Calculated properties

We ran RPBE//r2SCAN+rVV10 on the removal of one surface atom as SrF2(g) on SrO-terminated tetragonal SrTiO3(001), initially bare, with 7.4 O per nm² each replaced by 2 F (in-plane supercell area: 1.21 nm2) (remark: not checked against measurements; a rebuilt layer, which a real surface needn't reach; an upper bound) and found that its removal energy (at the easiest site found, with any ligands taken from the surface) is 3.07 eV.

When the removal of one surface atom as GeCl2(g) on Ge(110):H, one H on each top Ge atom, after substituting Cl for 4.4 H per nm² (in-plane supercell area: 1.36 nm2) is calculated with RPBE//r2SCAN+rVV10 (remark: not checked against measurements; an upper bound), the removal energy (at the easiest site found, with any ligands taken from the surface) is 1.62 eV.